Within DD-PBE0 on HSE06 geometries, a defect pair of a substitutional O impurity at the C site and a substitutional Ti impurity at the Si site in 4H-SiC (4H polytype, charge +1, spin 1/2, on the hexagonal site of C and the quasi-cubic site of Si, about Cs symmetry, nucleus: Si with 4 C at 1.86 to 1.91 Å, 3.24 Å from the atom with the most spin) (remark: the isotropic part lacks core polarization) is found to have an isotropic ²⁹Si hyperfine coupling a of -43.4 MHz and an axial ²⁹Si hyperfine coupling b (A∥ = a + 2b) of -1.68 MHz.
A defect pair of Sn on a lattice site and a Cr interstitial in Si (charge +1, spin 5/2, about C2v symmetry, nucleus: Si with 3 Si at 2.32 to 2.39 Å, 1 Cr at 2.51 Å and 1 Sn at 2.61 Å, 2.51 Å from the atom with the most spin, mean of 2 alike) was studied in PBEsol on HSE06 geometries (remark: the isotropic part lacks core polarization), where its isotropic ²⁹Si hyperfine coupling a equals 3.64 MHz and its axial ²⁹Si hyperfine coupling b (A∥ = a + 2b) equals 1.20 MHz.